Crystal; Symmetry; System; Method; Remark; Change in relaxed work of separation per Pb atom (bulk-to-surface segregation energy, negative if embrittling) [eV]; Relative change in relaxed work of separation with respect to the pure crystal [%]
Mo; Im-3m; cleavage through a sheet of Pb on Mo sites in the (100) plane, 2.52 Pb per nm² or 1 per 4 primitive cells of the plane, neutral cell, cut between atomic planes 1.58 Å apart; DFT (r2SCAN); "this method missed its lab check; r2SCAN probably overstates the clean faces' magnetism"; -4.25; -25.2